Computed values

MgNaSb (P4/nmm), temperature: 900, bands: hse06, carriers: holes, doping: 19 / r2SCAN's bands fitted to HSE06's (with spin-orbit coupling) / band gap of the bands used, in HSE06 with spin-orbit coupling: 1.37 eV
Ba<sub>5</sub>CsNb<sub>3</sub>O<sub>18</sub>Ta<sub>3</sub> (Pmm2) / r2SCAN / bulk modulus: 186 GPa